{"compound": "HCHO* → HCO* + H* step on ruthenium(0001) carrying 1.9 preadsorbed 1,3-cyclohexadiene (chd) molecules per nm²", "system": "1.59 nm² cell, chd: 1,3-cyclohexadiene", "method": "harmonic transition-state theory on rev-vdW-DF2", "remark": "this method missed its lab check on clean surfaces' barriers; an adsorbed state may be short-lived", "log₁₀(k_−1/s⁻¹), reverse step, per site with θ = 1 for each reacting adsorbate, T = 300 °C": 8.4}